Simulation summary

[SG4] rhombohedral Y2InC (yttrium indium carbide) [R-3m, No. 166]: Fermi velocity averaged over the Fermi surface = 3.013 10⁵ m/s
[MS-B86bl] tetragonal Y-Ru-Ni compound Y2RuNi [P4/mmm, No. 123] (remark: doubtful): Fermi velocity averaged over the Fermi surface = 4.435 10⁵ m/s
[DFT-PBEsol] tetragonal Pt-Ag-Cu compound PtAgCu [I4mm, No. 107] (remark: doubtful): Fermi velocity averaged over the Fermi surface = 7.906 10⁵ m/s
[DFT-PBEsol] dhcp palladium: Fermi velocity averaged over the Fermi surface = 2.376 10⁵ m/s, G_Hill = 49.08 GPa, Hill-averaged Young's modulus = 136.4 GPa, energy relative to fcc = 12.91 meV/atom, Hill-averaged Poisson ratio = 0.389, longitudinal sound speed in the polycrystalline material = 4.736 km/s; vs measured: Pd (Fm-3m): shear modulus = 48.1 GPa (293 K), Poisson's ratio = 0.38 (polycrystalline average); Pd (cubic, Fm-3m): longitudinal speed of sound = 4.64 km/s (0 K); Pd (fcc, Fm-3m): Young's modulus = 117 GPa
[MS-B86bl] orthorhombic Ti-Cu-Zn-Cd compound TiCuZnCd [Pmmm, No. 47] (remark: doubtful): Fermi velocity averaged over the Fermi surface = 3.440 10⁵ m/s
[BEEF-vdW] tetragonal ordered In0.75Ga0.25 [I4/mmm, No. 139] (remark: doubtful): Fermi velocity averaged over the Fermi surface = 11.41 10⁵ m/s
[rev-vdW-DF2] tetragonal MoSi2 (moly disilicide) [P4/mmm, No. 123], in the MoAl2 lattice (remark: doubtful): Fermi velocity averaged over the Fermi surface = 6.584 10⁵ m/s
[DFT-r2SCAN] tetragonal Pd-Ag-Sn compound Pd2AgSn [P4/mmm, No. 123] (remark: doubtful): Fermi velocity averaged over the Fermi surface = 7.118 10⁵ m/s